Simulation summary

fcc Ir(001)/C/fcc Ir(001) junction with 6.8 C atoms per nm², stack given from the bottom upwards, close-packed rows aligned
functional: r2SCAN + Landauer transport
remark: this method missed its lab check on sharp joins of pure metals; an idealized interface
resistance-area product: 0.265 fΩ m²
1 − T̄ (T̄ = mean electron transmission probability): 34.8 %
areal Landauer conductance: 1.315 ×10¹⁵ S/m²

Σ43 (335)[1-10] symmetric tilt grain boundary in fcc Ag
functional: PBEsol + Landauer transport
remark: the same calculation in r2SCAN missed its lab check; a lower structure may exist; may depend on the cell's size
resistance-area product: 0.138 fΩ m²
1 − T̄ (T̄ = mean electron transmission probability): 10.7 %
areal Landauer conductance: 0.7699 ×10¹⁵ S/m²

Σ3 (110)/(114)[1-10] asymmetric tilt grain boundary in CsCl-type RhAl
functional: r2SCAN + Landauer transport
remark: this method missed its lab check on pure metals' clean boundaries
resistance-area product: 4.26 fΩ m²
average electron reflection coefficient, incident from the (110) grain: 63.2 %
average electron reflection coefficient, incident from the (114) grain: 66.3 %
areal Landauer conductance: 0.1520 ×10¹⁵ S/m²

the Σ25 (430)[001] symmetric tilt grain boundary in fcc Al
functional: PBEsol + Landauer transport
remark: the same calculation in r2SCAN missed its lab check
resistance-area product: 0.292 fΩ m²
1 − T̄ (T̄ = mean electron transmission probability): 29.9 %
areal Landauer conductance: 1.025 ×10¹⁵ S/m²

fcc Rh(111)/B/fcc Rh(111) junction with 12.4 B atoms per nm², listed from the bottom up, close-packed rows parallel, the two leads twinned
functional: r2SCAN + Landauer transport
remark: this method missed its lab check on sharp joins of pure metals; an idealized interface; it has moments that may be an artifact
resistance-area product: 0.739 fΩ m²
1 − T̄ (T̄ = mean electron transmission probability): 61.6 %
areal Landauer conductance: 0.8339 ×10¹⁵ S/m²

the Σ53 (6-41)[11-2] symmetric tilt grain boundary in fcc Cu
functional: LAK + Landauer transport
remark: the same calculation in r2SCAN missed its lab check; may depend on the cell's size
resistance-area product: 0.0994 fΩ m²
1 − T̄ (T̄ = mean electron transmission probability): 10.3 %
areal Landauer conductance: 1.038 ×10¹⁵ S/m²

Al₃Sc(111)/H/Al₃Sc(111) contact (L1_2 leads, 8.1 H atoms/nm²), written bottom/top, close-packed rows ∥, the two leads aligned with each other
functional: PBEsol + Landauer transport
remark: the same calculation in r2SCAN missed its lab check on sharp joins of pure metals; an idealized interface; a lower structure may exist
resistance-area product: 0.759 fΩ m²
1 − T̄ (T̄ = mean electron transmission probability): 29.1 %
areal Landauer conductance: 0.3836 ×10¹⁵ S/m²

rock-salt TiN(001) / bcc W(110) junction, bottom layer named first, 12:15 surface-cell coincidence, residual strain ≤ 1.7%, close-packed rows at 8° to those of the preceding crystal
functional: PBEsol with spin–orbit coupling + Landauer transport
remark: the same calculation in r2SCAN missed its lab check on sharp joins of pure metals; an idealized interface
resistance-area product: 1.65 fΩ m²
mean probability of reflection for electrons arriving from the underlying TiN: 67.8 %
average electron reflection coefficient, incident from the top W: 51.1 %
areal Landauer conductance: 0.3593 ×10¹⁵ S/m²

C11b MoSi2(110) / CsCl-type IrAl(110) junction, bottom layer named first, 8:11 surface-cell coincidence, residual strain ≤ 2%, close-packed rows at 13° to those of the preceding crystal
functional: LAK + Landauer transport
remark: the same calculation in r2SCAN missed its lab check on sharp joins of pure metals; an idealized interface; sensitive to the cell, as the crystal has few channels
resistance-area product: 26.9 fΩ m²
mean probability of reflection for electrons arriving from the underlying MoSi₂: 70.4 %
mean interface reflection probability for electrons from the upper IrAl: 89.8 %
areal Landauer conductance: 0.02979 ×10¹⁵ S/m²

Σ5 (001) twist grain boundary in CsCl-type IrAl
functional: LAK + Landauer transport
remark: the same calculation in r2SCAN missed its lab check on pure metals' clean boundaries; a lower structure may exist
resistance-area product: 18.2 fΩ m²
1 − T̄ (T̄ = mean electron transmission probability): 84.1 %
areal Landauer conductance: 0.04630 ×10¹⁵ S/m²

Σ5 (790)/(11 -3 0)[001] asymmetric tilt grain boundary in bcc W
functional: PBEsol with spin–orbit coupling + Landauer transport
remark: the same calculation in r2SCAN missed its lab check
resistance-area product: 1.63 fΩ m²
average electron reflection coefficient, incident from the (790) grain: 54.9 %
average electron reflection coefficient, incident from the (11 -3 0) grain: 57.5 %
areal Landauer conductance: 0.3443 ×10¹⁵ S/m²

Mo-terminated A15 Mo3Al(001) / 7 atomic planes of N-terminated rock-salt TiN(111) / Mo-terminated A15 Mo3Al(001) junction, ordered bottom → top, 3:10:3 lateral supercell, strained ≤3.1%, close-packed directions in parallel
functional: r2SCAN + Landauer transport
remark: this method missed its lab check on sharp joins of pure metals; an idealized interface; may not be converged; a lower structure may exist
resistance-area product: 4.98 fΩ m²
1 − T̄ (T̄ = mean electron transmission probability): 74.8 %
areal Landauer conductance: 0.1502 ×10¹⁵ S/m²

asymmetric 60° grain boundary (3 1 -12)/(0 0 1) in D023 Al3Zr
functional: LAK + Landauer transport
remark: the same calculation in r2SCAN missed its lab check on pure metals' clean boundaries
resistance-area product: 3.68 fΩ m²
average electron reflection coefficient, incident from the (3 1 -12) grain: 60.9 %
average electron reflection coefficient, incident from the (0 0 1) grain: 49.8 %
areal Landauer conductance: 0.1504 ×10¹⁵ S/m²

Σ17 (410)[001] symmetric tilt grain boundary in rock-salt TiC
functional: LAK + Landauer transport
remark: the same calculation in r2SCAN missed its lab check on pure metals' clean boundaries
resistance-area product: 14.3 fΩ m²
1 − T̄ (T̄ = mean electron transmission probability): 81.9 %
areal Landauer conductance: 0.05715 ×10¹⁵ S/m²

Σ7 (21-30) twin boundary in WC-type WC
functional: r2SCAN + Landauer transport
remark: this method missed its lab check on pure metals' clean boundaries
resistance-area product: 13.8 fΩ m²
1 − T̄ (T̄ = mean electron transmission probability): 78.8 %
areal Landauer conductance: 0.05724 ×10¹⁵ S/m²

the Σ3 (112)[1-10] symmetric tilt grain boundary in fluorite CoSi2
functional: r2SCAN + Landauer transport
remark: this method missed its lab check on pure metals' clean boundaries
resistance-area product: 1.73 fΩ m²
1 − T̄ (T̄ = mean electron transmission probability): 58.4 %
areal Landauer conductance: 0.3371 ×10¹⁵ S/m²

the Σ57 (871)[-111] symmetric tilt grain boundary in bcc Mo
functional: PBEsol + Landauer transport
remark: the same calculation in r2SCAN missed its lab check
resistance-area product: 0.547 fΩ m²
1 − T̄ (T̄ = mean electron transmission probability): 39.8 %
areal Landauer conductance: 0.7270 ×10¹⁵ S/m²

C11b WSi₂(110)/C11b WSi₂(110) contact with 7 atomic layers of Ti-terminated B1 TiN(111) inserted at the interface, bottom-to-top order, 3:7:3 commensurate interface supercell (surface cells per layer), max. strain 1%, layer-to-layer twist of close-packed rows 19°, then 19°
functional: PBEsol + Landauer transport
remark: the same calculation in r2SCAN missed its lab check on sharp joins of pure metals; an idealized interface; sensitive to the cell, as the crystal has few channels
resistance-area product: 8.29 fΩ m²
1 − T̄ (T̄ = mean electron transmission probability): 53.5 %
areal Landauer conductance: 0.06452 ×10¹⁵ S/m²

bcc W(110) / 7 atomic planes of Ta-terminated rock-salt TaN(111) / fcc Cu(111) junction, bottom-to-top order, 10:9:12 commensurate interface supercell (surface cells per layer), max. strain 4.1%, layer-to-layer twist of close-packed rows 0°, then 29°
functional: r2SCAN + Landauer transport
remark: this method missed its lab check on sharp joins of pure metals; an idealized interface; a lower structure may exist
resistance-area product: 3.38 fΩ m²
mean electron reflection probability for incidence from the lower W: 73.0 %
average electron reflection coefficient, incident from the top Cu: 79.7 %
areal Landauer conductance: 0.2259 ×10¹⁵ S/m²

the (211) twin boundary in θ-CuAl2
functional: PBEsol + Landauer transport
remark: the same calculation in r2SCAN missed its lab check on pure metals' clean boundaries; may include another fault beside the boundary
resistance-area product: 0.869 fΩ m²
1 − T̄ (T̄ = mean electron transmission probability): 46.2 %
areal Landauer conductance: 0.5316 ×10¹⁵ S/m²

Al(111)/MoSi₂(110) heterointerface (fcc Al, C11b MoSi₂), bottom layer named first, 7:3 surface-cell coincidence, residual strain ≤ 2.5%, close-packed rows at 19° to those of the preceding crystal
functional: LAK + Landauer transport
remark: the same calculation in r2SCAN missed its lab check on sharp joins of pure metals; an idealized interface; sensitive to the cell, as the crystal has few channels
resistance-area product: 9.99 fΩ m²
mean electron reflection probability for incidence from the lower Al: 94.9 %
mean interface reflection probability for electrons from the upper MoSi₂: 36.7 %
areal Landauer conductance: 0.06589 ×10¹⁵ S/m²

the (103) twin boundary in MnP-type NiSi
functional: PBEsol + Landauer transport
remark: the same calculation in r2SCAN missed its lab check on pure metals' clean boundaries; a lower structure may exist
resistance-area product: 2.11 fΩ m²
1 − T̄ (T̄ = mean electron transmission probability): 54.5 %
areal Landauer conductance: 0.2583 ×10¹⁵ S/m²

asymmetric 27.8° grain boundary (2 -8 7)/(-10 4 1) (Σ13) in CsCl-type RuAl
functional: LAK + Landauer transport
remark: the same calculation in r2SCAN missed its lab check on pure metals' clean boundaries; a lower structure may exist; a form of nearly equal energy has another resistance
resistance-area product: 1.53 fΩ m²
average electron reflection coefficient, incident from the (2 -8 7) grain: 67.9 %
average electron reflection coefficient, incident from the (-10 4 1) grain: 66.5 %
areal Landauer conductance: 0.4392 ×10¹⁵ S/m²

MnP-type NiSi(010) / about 5 Å of melt-quenched TiN / MnP-type NiSi(010) junction, min. energy over 3 small samples, stack read from bottom to top, orientation relationship: close-packed rows parallel
functional: LAK + Landauer transport
remark: the same calculation in r2SCAN missed its lab check on sharp joins of pure metals; a learned potential made the glass; the film has reacted with the leads
resistance-area product: 4.43 fΩ m²
1 − T̄ (T̄ = mean electron transmission probability): 71.3 %
areal Landauer conductance: 0.1612 ×10¹⁵ S/m²

(41-54) TB in hcp-Ru
functional: PBEsol + Landauer transport
remark: the same calculation in r2SCAN missed its lab check
resistance-area product: 0.623 fΩ m²
1 − T̄ (T̄ = mean electron transmission probability): 49.9 %
areal Landauer conductance: 0.8017 ×10¹⁵ S/m²

the fcc Al(111) / 7 atomic planes of N-terminated rock-salt TiN(111) / fcc Al(111) junction, listed from the bottom up, strained by up to 3.7%, close-packed rows parallel, the two leads aligned
functional: LAK + Landauer transport
remark: the same calculation in r2SCAN missed its lab check on sharp joins of pure metals; an idealized interface
resistance-area product: 2.66 fΩ m²
1 − T̄ (T̄ = mean electron transmission probability): 77.8 %
areal Landauer conductance: 0.2923 ×10¹⁵ S/m²

Cu(111) (A1)/Ru(0001) (A3) heterojunction, most stable of 3 small samples, stacked bottom to top, 13:12 surface unit cells, max. strain 1.4%, 16° twist between close-packed directions, the two interfacial planes randomly intermixed (~50% of atoms exchanged)
functional: LAK + Landauer transport
remark: the same calculation in r2SCAN missed its lab check on sharp joins of pure metals; the mixing is imposed, and needn't be stable
resistance-area product: 0.997 fΩ m²
mean electron reflection probability for incidence from the lower Cu: 48.2 %
average electron reflection coefficient, incident from the top Ru: 66.8 %
areal Landauer conductance: 0.5766 ×10¹⁵ S/m²

the Σ5 (310)[001] symmetric tilt grain boundary in rock-salt TaC
functional: r2SCAN + Landauer transport
remark: this method missed its lab check on pure metals' clean boundaries; may not be converged
resistance-area product: 3.62 fΩ m²
1 − T̄ (T̄ = mean electron transmission probability): 78.6 %
areal Landauer conductance: 0.2170 ×10¹⁵ S/m²

CsCl-type NiAl(110)–F–CsCl-type NiAl(110) junction with 6.9 F atoms per nm², stack given from the bottom upwards, close-packed rows aligned
functional: r2SCAN + Landauer transport
remark: this method missed its lab check on sharp joins of pure metals; an idealized interface; a lower structure may exist
resistance-area product: 1.08 fΩ m²
1 − T̄ (T̄ = mean electron transmission probability): 52.5 %
areal Landauer conductance: 0.4874 ×10¹⁵ S/m²

the Σ21 (541)[-111] symmetric tilt grain boundary in rock-salt TiN
functional: LAK + Landauer transport
remark: the same calculation in r2SCAN missed its lab check on pure metals' clean boundaries
resistance-area product: 0.797 fΩ m²
1 − T̄ (T̄ = mean electron transmission probability): 50.3 %
areal Landauer conductance: 0.6312 ×10¹⁵ S/m²

Σ13 (320)[001] symmetric tilt grain boundary in fluorite NiSi2
functional: r2SCAN + Landauer transport
remark: this method missed its lab check on pure metals' clean boundaries
resistance-area product: 3.63 fΩ m²
1 − T̄ (T̄ = mean electron transmission probability): 66.2 %
areal Landauer conductance: 0.1821 ×10¹⁵ S/m²

Ti-terminated rock-salt TiN(111) / hcp Ru(0001) junction, bottom layer named first, 7:9 surface-cell coincidence, residual strain ≤ 1.2%, close-packed rows at 19° to those of the preceding crystal
functional: PBEsol + Landauer transport
remark: the same calculation in r2SCAN missed its lab check on sharp joins of pure metals; an idealized interface
resistance-area product: 0.966 fΩ m²
mean probability of reflection for electrons arriving from the underlying TiN: 54.1 %
average electron reflection coefficient, incident from the top Ru: 64.3 %
areal Landauer conductance: 0.6124 ×10¹⁵ S/m²